| Compound | Symmetry | System | Functional | Remark | Principal ²⁷Al hyperfine value (smallest in size) [MHz] | Principal ²⁷Al hyperfine value (middle in size) [MHz] | Principal ²⁷Al hyperfine value (largest in size) [MHz] |
|---|---|---|---|---|---|---|---|
| aluminum nitride | - | Mg on the Al site (MgAl), charge 0, spin 1/2, about C3v symmetry, nucleus: Al with 4 N at 1.89 to 1.90 Å, 4.24 Å from the atom with the most spin, mean of 6 alike | HSE | the isotropic part lacks core polarization | -0.14 | -1.56 | -1.77 |
| θ-aluminum oxide | C2/m, monoclinic | aluminum–oxygen divacancy (VAl–VO), charge +1, spin 1, on the Al site with 4 O at a mean 1.77 Å and the O site with 3 Al at a mean 1.83 Å, about C1 symmetry, nucleus: Al with 6 O at 1.85 to 1.99 Å, 1.89 Å from the atom with the most spin, mean of 2 alike | HSE | the isotropic part lacks core polarization | -10.9 | -12.6 | -12.8 |